Pd2AuBi intermetallic in Fm-3m, (331) slab by r2SCAN+rVV10 → E_surf 1.18 J m-2